DFT results

## In2MgO4 (space group Cmcm)
DFT-r2SCAN results
lowest optical phonon at the zone centre (negative if imaginary): -71.23 cm⁻¹
mean electronic relative permittivity: 4.200
long-wavelength refractive index (mean over directions): 2.050

## KNa2P (space group Fm-3m)
DFT (LDA) results
formation energy: -0.34 eV/atom

## Al3Cu (space group C2/c)
DFT-HSE06 results
formation energy: -0.04 eV/atom

## AgPdRhHf (space group Pmmm)
DFT-PBEsol results
lowest optical phonon at the zone centre (negative if imaginary): 108.5 cm⁻¹